DFT results

Formula & Symmetry & Case & Functional & Result \\
\hline
body-centered cubic niobium & - & substitutional Pt dopant, 1/32 substitution & AM05 & average DOS within approximately ±0.4 eV of the Fermi level 1.298 states/eV per atom \\
Mg2RhGa & P63/mmc, hexagonal & Si at the Ga position, 1/8 substitution & HSE06 hybrid DFT & average DOS within approximately ±0.4 eV of the Fermi level 0.426 states/eV per atom \\
BaZn2GeSi & I4mm, tetragonal & - & SG4 & average DOS within approximately ±0.4 eV of the Fermi level 0.195 states/eV per atom \\
Au3Sn2Sb & C2/c, monoclinic & - & r2SCAN+D3(BJ)-ATM & average DOS within approximately ±0.4 eV of the Fermi level 0.371 states/eV per atom \\
Zr2AgZn6 & P6/mmm, hexagonal & neutral Zr-on-Zn antisite defect, 27-atom simulation cell & GGA-PBEsol & average DOS within approximately ±0.4 eV of the Fermi level 0.522 states/eV per atom \\
Cr3Si-type Ti3Pt & - & Cd at the Ti position, 1/24 substitution & GGA-PBEsol & average DOS within approximately ±0.4 eV of the Fermi level 1.143 states/eV per atom \\
Zr2FeZn & Cmmm, orthorhombic & - & r2SCAN meta-GGA & average DOS within approximately ±0.4 eV of the Fermi level 0.693 states/eV per atom; degree of spin polarisation around EF -0.90 %; maximum atom-resolved spin moment 1.817 μ_B \\
TiNi5Si & P4/mmm & neutral Ni vacancy (11-fold site), 28-atom cell & GGA-PBEsol & average DOS within approximately ±0.4 eV of the Fermi level 0.378 states/eV per atom \\